First-principles data

additional H atom in a-W36Si14N50, in one cell, at the most stable site, with nearby atoms W 1.86, W 1.91, N 2.45 Å away, without zero-point energy by PBEsol on rescaled r2SCAN geometries (remark: not checked against measurements; a site's energy may be too low, if the glass itself settled; a learned potential made the glass) -> solution energy at the most stable site (per atom, from H2 gas) -0.98 eV
additional N atom in a-Ir45Ta55, in one cell, at the most stable site, with nearby atoms Ta 2.08, Ta 2.12, Ta 2.18, Ta 2.23, Ta 2.31, Ta 2.48 Å away, without zero-point energy by PBEsol on rescaled r2SCAN geometries (remark: not checked against measurements; a learned potential made the glass) -> solution energy at the most stable site (per atom, from N2 gas) -2.91 eV